A 2D slab of SnBr$_{2}$ (P$\bar{3}$m1, trigonal) (4 layers) was studied in HSEsol, where its electron affinity equals 4.3 eV.